Simulation summary

Calculations on orthorhombic InO4SrTm [Pmc21, no. 26] with r²SCAN yield a textbook estimate of the carrier saturation velocity v_sat of 1.40 10⁵ m/s.